1. methyl-terminated amorphous SiO2 with residual OH (2.8 Si-CH3 and 1.4 OH per nm²), a model of SiOCH, reaction O-H* + SiH2(NEt2)2 → O-SiH2(NEt2)* + HNEt2 (SiH2(NEt2)2 = bis(diethylamino)silane) at a full inhibitor layer of (dimethylamino)trimethylsilane (bound by SiMe3(NMe2) + H* → SiC3H9* + C2H7N; 0.7 per nm²), 1.45 nm² of surface per supercell: optB88-vdW//r²SCAN+rVV10 (remark: not checked against measurements; one patch of a glass that a learned potential made; the slab may have a lower form) reaction energy (from the separated reactants to the separated products) -0.52 eV
2. the reaction C2H6* → C2H5* + H* on Ru(10-15): r²SCAN+rVV10//rev-vdW-DF2 (remark: not checked against measurements) reaction energy (each species adsorbed separately) -0.50 eV
3. the reaction AlH(N(CH3)3)* → AlH* + N(CH3)3* on Al/Ni-terminated NiAl(110): rev-vdW-DF2 (remark: this method puts whole depositions too far uphill) reaction energy (each species adsorbed separately) 0.06 eV
4. amorphous Al2O3 with 7.2×10¹⁴ OH/cm², reaction Mo(cht)(CO)3 → Mo(cht)(CO)2* + CO (Mo(cht)(CO)3 = tricarbonyl(cycloheptatriene)molybdenum) at a full inhibitor layer of acetylacetone (enol) (bound by Hacac + OH* → C5H7O2* + H2O; 3.6 per nm²), less one molecule per cell,, 1.11 nm² of surface per supercell: rev-vdW-DF2//r²SCAN+rVV10 (remark: not checked against measurements; one patch of a glass that a learned potential made; the slab has a lower form) reaction energy (from the separated reactants to the adsorbed products) 2.26 eV, reaction energy (from the separated reactants to the separated products) 1.98 eV
5. reaction Mo((CH3)3CN)2(N(CH3)2)* → Mo((CH3)3CN)(N(CH3)2)* + (CH3)3CN* on Mo(321): r²SCAN+rVV10//rev-vdW-DF2 (remark: this method puts whole depositions too far uphill; a ligand is bound by another atom than usual) reaction energy (each species adsorbed separately) -1.03 eV
6. amorphous Si3N4 with 4.3 NH2 and 4.3 NH per nm², reaction [C5HF6O2]* + HfCp(NMe2)3 → NMe2* + [C5HF6O2]Hf(C5H5)(NMe2)2 (HfCp(NMe2)3 = (cyclopentadienyl)tris(dimethylamido)hafnium) at a full inhibitor layer of hexafluoroacetylacetone (enol) (bound by Hhfac + NH2* → C5HO2F6* + NH3; 1.7 per nm²), 1.16 nm² cell: r²SCAN+rVV10 (remark: not checked against measurements; its edge-sharing tetrahedra may be unusually reactive; one patch of a glass that a learned potential made; the slab has a lower form) reaction energy (from the separated reactants to the adsorbed products) -0.95 eV, reaction energy (from the separated reactants to the separated products) -0.73 eV
7. the reaction Al(C2H5)Br* → AlBr* + C2H5* on Al-terminated Al3Ta(110): rev-vdW-DF2 (remark: this method puts whole depositions too far uphill; the surface itself rearranges) reaction energy (each species adsorbed separately) 0.60 eV